crystal & symmetry & case & theory & remark & result & measured \\
\hline
HfTi2SnO8 & Imm2 & - & DFT-HSE06 & doubtful: it includes the strain energy of another functional's geometry & ΔE_mix vs. Immm HfTi3O8 and Immm HfSn3O8 15.87 meV/atom & - \\
W2SSe3 & C2/m & sheet, 2 layers thick & PBE+D3(BJ) & - & electron affinity χ 3.92 eV & - \\
Hg4SeTe3 & Cm & - & PET-OMat-S+D3(BJ) (machine-learned potential) & - & volume per atom 33.8 Å^3/atom & - \\
Al6AsP2Sb3 & P31m & - & DFT-r2SCAN & - & volume per atom 25.2 Å^3/atom & - \\
BiInSb2Te6 & Imm2 & - & DFT-PBE & - & lattice parameter along the a axis 4.478 Å; b lattice parameter 6.349 Å; unit-cell parameter c 23.13 Å & - \\
GeSi2N4 & P21/m & (010) surface, 7.4 Å film & DFT-r2SCAN & doubtful: it includes the strain energy of another functional's geometry & E_surf 2.73 J m⁻² & - \\
HgZn5Se6 & Pm & - & DFT-PBEsol & - & polycrystalline shear modulus in the Voigt-Reuss-Hill approximation 25.30 GPa; Young's modulus E in the Hill approximation 66.88 GPa; ν (Hill average) 0.322 & - \\
TiO2(B) & C2/m & (100) surface, 5.9 Å film & vdW-DF-cx & - & electron affinity χ 4.70 eV & TiO2 (phase not stated): electron affinity = 4.2 eV (approximate, solar cell photoanode) \\
YLuSc2O6 & R3 & - & HSEsol & - & calculated E_gap 6.01 eV & - \\
Zn3CdCl8 & R-3m & - & DFT (LDA) & - & C33 31.67 GPa; C44 6.79 GPa; ν (Hill average) 0.297 & - \\
Ta5NbFe7 & R3m & - & DFT-PBE & - & DOS within ~0.4 eV of EF 1.007 states/eV per atom; degree of spin polarisation around EF -8.32 %; largest local spin magnetic moment μ_spin 1.446 μB & - \\
Al4SiO8 & C2/m & - & DFT-PBEsol & - & lattice parameter along the a axis 11.82 Å; b lattice parameter 2.875 Å; unit-cell parameter c 9.084 Å; calculated density 3.481 g/cc; average distance from each atom to its closest neighbor 1.777 Å; cell angle beta (conventional cell) 125.3 degrees & Al4.8Si1.2O9.6 (alloy, mullite, Pbam): density = 3.12 g/cm³ (single crystal, X-ray density) \\